Simulation summary

We ran PBE+D3(BJ) on a two-dimensional structure of In$_{2}$Sb$_{2}$Se$_{3}$Te$_{3}$ (No. 8) (thickness 1 layer) and found that its formation energy is -0.19 eV per atom.

We ran LAK on Ti$_{2}$BiLiO$_{6}$ (No. 146) (remark: doubtful: it includes the strain energy of another functional's geometry) and found that its formation energy is -2.70 eV per atom.

When NiCoVSi$_{3}$ (No. 160) is calculated with PBEsol, the formation energy is -0.49 eV per atom.

When AlIn$_{5}$N$_{6}$ (No. 10) is calculated with LDA (remark: doubtful: it includes the strain energy of another functional's geometry), the formation energy is -0.20 eV per atom.

We ran WC on Co$_{6}$ZrGe$_{6}$ (No. 191) and found that its formation energy is -0.41 eV per atom.

When a two-dimensional structure of MoSTe is calculated with PBE (remark: doubtful: it includes the strain energy of another functional's geometry), the formation energy is -0.55 eV per atom.

We ran r2SCAN on a two-dimensional structure of 3R-MoSSe (No. 160) (thickness 1 layer) (remark: doubtful: it includes the strain energy of another functional's geometry) and found that its formation energy is -0.86 eV per atom.

When Co$_{2}$Mo$_{3}$Si$_{3}$ (No. 63) is calculated with PBEsol (remark: doubtful: it includes the strain energy of another functional's geometry), the formation energy is -0.43 eV per atom.

When a two-dimensional structure of GeBiSbSe$_{4}$ (No. 160) (thickness 1 layer) is calculated with rev-vdW-DF2, the formation energy is -0.24 eV per atom.

We ran PBEsol on Al$_{2}$CaSi$_{2}$ (No. 164) and found that its formation energy is -0.31 eV per atom.

When MgGeTe$_{3}$ (No. 6) is calculated with PBEsol, the formation energy is -0.26 eV per atom.

We ran MACE-MPA-0+D3(BJ) (machine-learned potential) on a two-dimensional structure of 1T-HfS$_{2}$ (No. 164) (thickness 1 layer) and found that its formation energy is -1.61 eV per atom.

We ran optB88-vdW on a two-dimensional structure of CdI2-type PtSe$_{2}$ (thickness 1 layer) (remark: doubtful: it includes the strain energy of another functional's geometry) and found that its formation energy is -0.26 eV per atom.

When Al$_{6}$GaInB$_{4}$As$_{12}$ (No. 1) is calculated with PBE, the formation energy is -0.12 eV per atom.

When CoNi2Si6 (I4/mmm) is calculated with PBE, the formation energy is -0.42 eV per atom.

We ran r2SCAN+D4 on HgZn5S4Se2 (Cm) (remark: doubtful: it includes the strain energy of another functional's geometry) and found that its formation energy is -0.83 eV per atom.

When CoIrPt4Ni2Si8 (Cm) is calculated with r2SCAN (remark: doubtful: it includes the strain energy of another functional's geometry), the formation energy is -0.62 eV per atom.

We ran SevenNet-l3i5 (machine-learned potential) on a two-dimensional structure of tetragonal FeTe (No. 129) (thickness 1 layer) (remark: doubtful: it includes the strain energy of another functional's geometry) and found that its formation energy is -0.08 eV per atom.

We ran optB88-vdW on a sheet of HfTaSe4 (P2/m) (1 layer) (remark: doubtful: it includes the strain energy of another functional's geometry) and found that its formation energy is -0.99 eV per atom.

We ran MS2 on Sn$_{6}$GaAlZr$_{10}$ (No. 162) (remark: doubtful: it includes the strain energy of another functional's geometry) and found that its formation energy is -0.75 eV per atom.

We ran rev-vdW-DF2 on a two-dimensional structure of Ge$_{2}$PBr (No. 31) (thickness 1 layer) and found that its formation energy is -0.25 eV per atom.

We ran MACE-MPA-0 (machine-learned potential) on TaSSe (No. 186) (remark: doubtful: it includes the strain energy of another functional's geometry) and found that its formation energy is -0.93 eV per atom.

When Ti4CN (Cmmm) is calculated with PET-MAD-S 1.6 (machine-learned potential), the formation energy is -1.14 eV per atom.

We ran PET-MAD-S 1.6 (machine-learned potential) on BeCdHgSe3 (P3m1) and found that its formation energy is -0.55 eV per atom.

When Zn$_{2}$Ge$_{2}$AsP$_{3}$ (No. 5) is calculated with r2SCAN+D3(BJ), the formation energy is -0.26 eV per atom.

When SnSi$_{2}$Ge$_{2}$ (No. 8) is calculated with MACE-MPA-0 (machine-learned potential), the formation energy is 0.08 eV per atom.

We ran PET-OMat-S+D3(BJ) (machine-learned potential) on a two-dimensional structure of In$_{2}$SeS (No. 160) (thickness 1 layer) and found that its formation energy is -0.47 eV per atom.

When K3RbPd6Te8 (C2, no. 5) is calculated with WC (remark: doubtful: it includes the strain energy of another functional's geometry), the formation energy is -0.57 eV per atom.

We ran r2SCAN on MgGeP$_{2}$ (No. 122) and found that its formation energy is -0.40 eV per atom.

When Ga$_{4}$P$_{3}$N (No. 215) is calculated with PET-OMAD-S (machine-learned potential), the formation energy is -0.32 eV per atom.

When Ta$_{2}$As$_{3}$P (No. 12) is calculated with MACE-MPA-0 (machine-learned potential), the formation energy is -0.48 eV per atom.

We ran r2SCAN on AgCu$_{3}$I$_{4}$ (No. 215) (remark: doubtful: it includes the strain energy of another functional's geometry) and found that its formation energy is -0.32 eV per atom.